## (11-20)-oriented PbVAsO6 surface (P312), 7.5 Å slab
HISS+SOC results
calculated band gap: 3.68 eV

## LiScTl2F6 (Fm-3m), neutral Tl vacancy, 40-atom cell, from the pure elements
HSE06 results
remark: doubtful: it includes the strain energy of another functional's geometry
formation energy: 3.47 eV

## Sc5InN6 (Pmmm), neutral N vacancy (site 1 of 4), 24-atom cell
HSE06 results
calculated widest gap near the Fermi level: 0.715 eV
calculated gap between filled and empty levels: 0.000 eV

## TaAs2 (C2/m), neutral Ta-on-As antisite (8-fold site), 36-atom cell, Ta-rich
r2SCAN+D3(BJ) results
formation energy: 2.53 eV

## 2H-zinc selenide, iron-for-zinc substitution, Fe doping level: 5.56%
LDA results
net spin moment of the cell: 4 μB
largest spin moment on one atom: 3.314 μB

## (010)-oriented MgZn3SeTe3 surface (Cm), 6.4 Å slab
PBEsol results
surface energy: 0.31 J/m²

## La6PtMg2 (P-62m)
MS-B86bl results
remark: doubtful: it includes the strain energy of another functional's geometry
formation energy: -0.29 eV per atom

## (110)-oriented WFe2Al surface (P4/mmm), 16.1 Å slab
MS-B86bl results
work function: 4.68 eV